compound; space group; method; calculated Eg (direct) [eV]
At4MgSn; C2/m, #12; HISS+SOC; 1.827